Calculated properties

Compound, Symmetry, Case, Functional, Result
MnCoGe (manganese cobalt germanide), Pnma, -, r2SCAN+DMFT at 600 K with a fixed double counting, relative change in resistivity for a tenfold reduction in the assumed scattering rate 0.00 %; DMFT power factor in the paramagnetic state at 600 K 2.0 μW/(cm K²); electronic thermal conductivity κ_e in the paramagnetic state at 600 K from DMFT 6.6 W/m-K
V3Mn3Si2 (vanadium manganese silicide), R3m, "double counting: fixed, bands: r2scan, kelvin: 600", r2SCAN+DMFT at 600 K with a fixed double counting, relative change in resistivity for a tenfold reduction in the assumed scattering rate 51 %
Co2FeGa, Fm-3m, -, r2SCAN+DMFT at 600 K with a fixed double counting, relative change in resistivity for a tenfold reduction in the assumed scattering rate 8 %; DMFT power factor in the paramagnetic state at 600 K 1.6 μW/(cm K²); DMFT-calculated κ_el at 600 K 8.99 W/m-K
HoFe4Ge2, P42/mnm, -, r2SCAN+DMFT at 600 K with a fixed double counting, relative change in resistivity for a tenfold reduction in the assumed scattering rate 6 %; electronic thermal conductivity κ_e in the paramagnetic state at 600 K from DMFT 8.7 W/m-K
Fe5Ga2Si (iron gallium silicide), I4/mmm, "j: 0.3, double counting: fixed, bands: r2scan, kelvin: 600", r2SCAN+DMFT at 600 K with J = 0.3 eV and a fixed double counting, relative change in resistivity for a tenfold reduction in the assumed scattering rate 59 %
D019 SnFe3, -, "j: 0.55, double counting: fixed, bands: r2scan, kelvin: 600", r2SCAN+DMFT at 600 K with J = 0.55 eV and a fixed double counting, relative change in resistivity for a tenfold reduction in the assumed scattering rate 15 %; DMFT power factor in the paramagnetic state at 600 K 0.0 μW/(cm K²); electronic thermal conductivity κ_e in the paramagnetic state at 600 K from DMFT 14.0 W/m-K
WMn3B4 (tungsten manganese boride), Pm, -, r2SCAN+DMFT at 600 K with a fixed double counting, relative change in resistivity for a tenfold reduction in the assumed scattering rate 10 %; DMFT power factor in the paramagnetic state at 600 K 0.3 μW/(cm K²); electronic thermal conductivity κ_e in the paramagnetic state at 600 K from DMFT 12.8 W/m-K
MnPd7 intermetallic, Fm-3m, -, r2SCAN+DMFT at 600 K with a fixed double counting, relative change in resistivity for a tenfold reduction in the assumed scattering rate 76 %
Mn3Co4Ga, I4/mmm, "j: 0.57, double counting: fixed, bands: r2scan, kelvin: 600", r2SCAN+DMFT at 600 K with J = 0.57 eV and a fixed double counting, relative change in resistivity for a tenfold reduction in the assumed scattering rate 6 %; DMFT power factor in the paramagnetic state at 600 K 0.7 μW/(cm K²); electronic thermal conductivity κ_e in the paramagnetic state at 600 K from DMFT 11.8 W/m-K
orthorhombic La-4310, Cmce, -, r2SCAN+DMFT at 600 K, relative change in resistivity for a tenfold reduction in the assumed scattering rate 17 %; electronic thermal conductivity κ_e in the paramagnetic state at 600 K from DMFT 2.2 W/m-K; DMFT power factor in the paramagnetic state at 600 K 1.0 μW/(cm K²)
FeCo4Ni8 intermetallic, I4/m, "double counting: fixed, bands: r2scan, kelvin: 600", r2SCAN+DMFT at 600 K with a fixed double counting, relative change in resistivity for a tenfold reduction in the assumed scattering rate 15 %; DMFT power factor in the paramagnetic state at 600 K 2.8 μW/(cm K²); electronic thermal conductivity κ_e in the paramagnetic state at 600 K from DMFT 27.8 W/m-K
Fe7Ir intermetallic, Im-3m, -, r2SCAN+DMFT at 600 K with a fixed double counting, relative change in resistivity for a tenfold reduction in the assumed scattering rate 11 %; DMFT power factor in the paramagnetic state at 600 K 0.2 μW/(cm K²); electronic thermal conductivity κ_e in the paramagnetic state at 600 K from DMFT 20.2 W/m-K
FeMn2CaSr3O10, I4mm, -, PBEsol+DMFT at 600 K, relative change in resistivity for a tenfold reduction in the assumed scattering rate 9 %; electronic thermal conductivity κ_e in the paramagnetic state at 600 K from DMFT 1.8 W/m-K; DMFT power factor in the paramagnetic state at 600 K 0.4 μW/(cm K²)
Mn2Ga5, P4/mbm, -, r2SCAN+DMFT at 600 K with a fixed double counting, relative change in resistivity for a tenfold reduction in the assumed scattering rate 2 %; DMFT power factor in the paramagnetic state at 600 K 0.1 μW/(cm K²); electronic thermal conductivity κ_e in the paramagnetic state at 600 K from DMFT 9.0 W/m-K
Co4Ga3Ge, R3, -, r2SCAN+DMFT at 600 K with a fixed double counting, relative change in resistivity for a tenfold reduction in the assumed scattering rate 65 %
TiFeNi6 intermetallic, P4/mmm, -, r2SCAN+DMFT at 600 K with a fixed double counting, relative change in resistivity for a tenfold reduction in the assumed scattering rate 32 %; electronic thermal conductivity κ_e in the paramagnetic state at 600 K from DMFT 11.3 W/m-K